Calculated properties

* Si dangling bond (three Si back-bonds) near the interface of SiO2 on Si0.75Ge0.25(001) coherently strained to Si, 0.8 Å into the Si0.75Ge0.25 from interface 2, total charge +1, reaction: Si-H + H in a bond of the channel → bare Si + H2: HSE06 (remark: one path at one site in one model; the H2 is bound to the site; the reactants have a lower arrangement; this method missed its lab check) initial-state energy relative to an isolated neutral dangling bond, gas-phase H2 and a hole at the valence-band maximum of Si0.75Ge0.25 -0.12 eV